DFT results

Mg3Zn3S2Se4 (space group Cm)
functional: HSE12s
calculated band-gap energy: 3.2 eV

Sr2LaAgF8 (space group I4/mmm)
functional: MS0
calculated minimum vertical band gap: 3.861 eV

Li4NBr (space group R-3m)
functional: DFT (PBEsol)
static relative permittivity: 10

Co5Ni (space group P4/mmm)
functional: DFT (PBEsol)
formation energy per atom: 0.0 eV/atom

Te2As2Se (space group R-3m)
functional: PBEsol+D3
formation energy per atom: -0.1 eV/atom

Sc2ZnAl3 (space group Pmm2)
functional: DFT (PBEsol)
N(E) within ~0.2 eV of EF: 0.484 states/eV per atom
G_Hill: 71.83 GPa
VRH Young's modulus: 169.8 GPa
intraband plasma frequency ωp (isotropic average): 4.149 eV
ρ × λ (directional average): 15.51 10⁻¹⁶ Ω m²
polycrystalline Poisson's ratio ν (Hill average): 0.182

WRh2 (space group Immm)
functional: DFT (PBEsol)
remark: without LO-TO splitting
highest phonon wavenumber at q = 0 (without LO–TO splitting): 227 cm⁻¹

LaRu2GeSi (space group I4mm)
functional: PET-OMat-S (machine-learned potential)
G_Hill: 67.33 GPa
VRH Young's modulus: 170.2 GPa
C11: 229.1 GPa
C12: 102.0 GPa
C13: 72.69 GPa
C33: 156.3 GPa

SrRh2SiAs (space group I4mm)
functional: DFT (r2SCAN)
formation energy per atom: -0.9 eV/atom

V6ZnSb (space group Pm-3)
functional: hybrid DFT (HSE06)
N(E) within ~0.2 eV of EF: 1.078 states/eV per atom

Ca2Rh3As (space group R-3m)
functional: HSE12s
V/N: 17 Å3/atom

SrZnSeO5 (space group C2/c), cell parameters taken from SrZnTeO5
functional: HISS
frequency of the lowest Γ-point optical mode (negative values denote imaginary frequencies): -261.3 cm⁻¹